Computed values

Within r2SCAN+rVV10, a free-standing Hf0.5Zr0.5O2 slab (parent phase: monoclinic P21/c, orientation: (110), cation layers: 8) (alternating Hf and Zr planes, 2×1 supercell, clean surfaces) (remark: this method missed its lab check) is found to have a (d_7,8 − d_bulk)/d_bulk for cation planes numbered from the face with higher E_vac of -16.2 %.